compound; space group; functional; remark; mixing enthalpy with respect to C2/m MnNiS4 and C2/m MnNiSe4 [meV atom⁻¹]
MnNiSe2S2; Cm; GAM; doubtful: it includes the strain energy of another functional's geometry; -3.601